DFT results

* orthorhombic ZnMgCa3 in Cmcm, No. 63: DFT-r2SCAN elastic constant (C11) 50.3 GPa, elastic constant (C12) 19.1 GPa, elastic constant (C13) 7.3 GPa, elastic constant (C22) 37.5 GPa, elastic constant (C23) 19.2 GPa, elastic constant (C33) 50.6 GPa
* orthorhombic Nd2BaS4 in Pnma, No. 62: r2SCAN+rVV10 elastic constant (C44) 41.9 GPa, elastic constant (C55) 24.8 GPa, elastic constant (C66) 35.8 GPa
* hexagonal Nb3CuSe6 in P63/mcm, No. 193: DFT-r2SCAN elastic constant (C11) 162 GPa, elastic constant (C12) 59.3 GPa, elastic constant (C13) 31.4 GPa, elastic constant (C33) 94.5 GPa, elastic constant (C44) 24.0 GPa
* monoclinic VSrSi2O6 in C2/c, No. 15: r2SCAN+U elastic constant (C44) 60.1 GPa, elastic constant (C55) 64.1 GPa, elastic constant (C66) 91.3 GPa, elastic constant (C15) 7.8 GPa, elastic constant (C25) -4.5 GPa, elastic constant (C35) 27.7 GPa
* triclinic Mo2ZnO4 in P1, No. 1: r2SCAN+U elastic constant (C45) -2.8 GPa, elastic constant (C46) 2.0 GPa, elastic constant (C56) -1.8 GPa
* orthorhombic Ba5Si6 in Cmmm, No. 65: DFT-r2SCAN elastic constant (C11) 81.8 GPa, elastic constant (C12) 17.3 GPa, elastic constant (C13) 22.3 GPa, elastic constant (C22) 69.5 GPa, elastic constant (C23) 26.2 GPa, elastic constant (C33) 79.2 GPa
* orthorhombic AlCo2Zr2 in Immm, No. 71: DFT-r2SCAN elastic constant (C11) 220 GPa, elastic constant (C12) 98.2 GPa, elastic constant (C13) 129 GPa, elastic constant (C22) 258 GPa, elastic constant (C23) 61.3 GPa, elastic constant (C33) 213 GPa
* monoclinic SnPdS4 in C2/m, No. 12: r2SCAN+rVV10 elastic constant (C46) -7.1 GPa
* FrMgI3 in P63/mmc: r2SCAN+rVV10 elastic constant (C11) 29.7 GPa, elastic constant (C12) 9.9 GPa, elastic constant (C13) 5.1 GPa, elastic constant (C33) 37.0 GPa, elastic constant (C44) 2.5 GPa
* RhPt3Ge4 in Pm: DFT-r2SCAN elastic constant (C46) -2.3 GPa
* tetragonal AlInMgSe4 in I-4, No. 82: r2SCAN+rVV10 elastic constant (C11) 50.1 GPa, elastic constant (C12) 23.3 GPa, elastic constant (C13) 32.1 GPa, elastic constant (C33) 49.6 GPa, elastic constant (C44) 28.3 GPa, elastic constant (C66) 22.0 GPa
* rhombohedral TlAsF6 in R-3, No. 148: DFT-r2SCAN elastic constant (C15) -0.7 GPa
* Mo2CrPd8 in C2/m: DFT-r2SCAN elastic constant (C44) 110 GPa, elastic constant (C55) 61.3 GPa, elastic constant (C66) 110 GPa, elastic constant (C15) -16.0 GPa, elastic constant (C25) -2.9 GPa, elastic constant (C35) 16.7 GPa
* tetragonal PtRh8 in I4/mmm, No. 139: DFT-r2SCAN elastic constant (C11) 510 GPa, elastic constant (C12) 135 GPa, elastic constant (C13) 203 GPa, elastic constant (C33) 442 GPa, elastic constant (C44) 187 GPa, elastic constant (C66) 119 GPa
* monoclinic VMgBaF7 in P21/c, No. 14: r2SCAN+U elastic constant (C44) 35.3 GPa, elastic constant (C55) 34.0 GPa, elastic constant (C66) 40.2 GPa, elastic constant (C15) 6.3 GPa, elastic constant (C25) -6.9 GPa, elastic constant (C35) 7.4 GPa
* cubic Ga12Mg17 in I-43m, No. 217: DFT-r2SCAN elastic constant (C11) 88.9 GPa, elastic constant (C12) 32.5 GPa, elastic constant (C44) 17.0 GPa